DFT results

knebelite (MnFeSiO4) / r2SCAN+U (remark: without scattering by spins) / BTE-calculated LTC along the a axis at room temperature using r2SCAN+U 2.31 W/m-K / lattice thermal conductivity along the b axis at room temperature (BTE, r2SCAN+U) 4.70 W/m-K / r²SCAN+U Boltzmann transport lattice thermal conductivity κ_lat along [001] at room temperature 4.42 W/m-K / maximum directional κL at room temperature from the r2SCAN+U phonon Boltzmann transport equation 4.70 W/m-K / κl,avg (300 K, isotopically pure, BTE, r²SCAN+U) 3.83 W/m-K
K2Cu3Ge5O14 (space group P-1, No. 2) / r2SCAN+U (remark: without scattering by spins) / BTE-calculated LTC along the a axis at room temperature using r2SCAN+U 1.91 W/m-K / lattice thermal conductivity along the b axis at room temperature (BTE, r2SCAN+U) 2.08 W/m-K / r²SCAN+U Boltzmann transport lattice thermal conductivity κ_lat along [001] at room temperature 2.10 W/m-K / maximum directional κL at room temperature from the r2SCAN+U phonon Boltzmann transport equation 3.14 W/m-K / κl,avg (300 K, isotopically pure, BTE, r²SCAN+U) 2.27 W/m-K
SnV3O8 (space group P1) / r2SCAN+U (remark: without scattering by spins) / BTE-calculated LTC along the a axis at room temperature using r2SCAN+U 10.71 W/m-K / lattice thermal conductivity along the b axis at room temperature (BTE, r2SCAN+U) 11.25 W/m-K / r²SCAN+U Boltzmann transport lattice thermal conductivity κ_lat along [001] at room temperature 8.47 W/m-K / maximum directional κL at room temperature from the r2SCAN+U phonon Boltzmann transport equation 11.32 W/m-K / κl,avg (300 K, isotopically pure, BTE, r²SCAN+U) 10.25 W/m-K
MgMo2O4 (space group Fd-3m, No. 227) / r2SCAN+U (remark: without scattering by spins) / BTE-calculated LTC along the a axis at room temperature using r2SCAN+U 30.11 W/m-K / lattice thermal conductivity along the b axis at room temperature (BTE, r2SCAN+U) 30.11 W/m-K / r²SCAN+U Boltzmann transport lattice thermal conductivity κ_lat along [001] at room temperature 30.11 W/m-K / maximum directional κL at room temperature from the r2SCAN+U phonon Boltzmann transport equation 30.11 W/m-K / κl,avg (300 K, isotopically pure, BTE, r²SCAN+U) 32.58 W/m-K